Simulation summary

crystal & symmetry & functional & electron-phonon coupling λ \\
\hline
Th2C2N & C2/m & linear response in PBEsol & 0.43 \\
cubic Li1 Mg2 Tl1 & Fm-3m, cubic & linear response in PBEsol & 0.55 \\
NaSrRh4B4 & F222 & linear response in r2SCAN & 0.27 \\
cubic Mg1 Ru2 Sc1 & Fm-3m, cubic & linear response in PBEsol & 0.57 \\
cubic Mg1 N1 Sc3 & Pm-3m, cubic & linear response in PBEsol & 0.48 \\
LaAc3Ni2Pd2 & Pmm2 & linear response in PBEsol & 0.48 \\
tetragonal Au1 Lu1 Pt1 & I4mm, tetragonal & linear response in PBEsol & 0.29 \\
alpha-ThSi2-type LaSi2 & I41/amd & linear response in PBEsol & 0.55 \\